Mg$_{5}$Ga$_{6}$O$_{14}$ (magnesium gallium oxide) in Pmma, temperature: 300 by r²SCAN => average lattice thermal conductivity κ$_{L}$ at room temperature without isotope scattering (Boltzmann transport equation, r2SCAN) 14.48 W m-1 K-1, r2SCAN BTE 4ph share of heat-carrying phonon scattering at room temperature 3.5 %, phonon mean free path at which the normalized cumulative κ$_{L}$ reaches 0.5 (BTE with r2SCAN, T = 300 K) 36.9 nm